compound & space group & system & theory & result \\
\hline
indium ruthenium oxide (InRuO$_{3}$) & Pnma, orthorhombic & - & DFT (r2SCAN) & ΔH$_{f}$ -1.34 eV atom⁻¹ \\
Pb$_{4}$BeS$_{4}$Te & I4/m, tetragonal & - & DFT-PBEsol & harmonic mean of the directional hole effective masses 0.459 m0 \\
GaAl3N2As2 & Cm & -1.5% biaxial strain in the (010) plane, other dimensions held & PET-MAD-S 1.6 (machine-learned potential) & energy relative to the unstrained structure 5.925 meV atom⁻¹; ⟨σ$_{∥}$⟩ (tension positive) -4.157 GPa \\
GaAl2N2As & P3m1 & +1.5% biaxial strain in the (10-10) plane, other dimensions held & N12 & theoretical energy gap 0.00 eV \\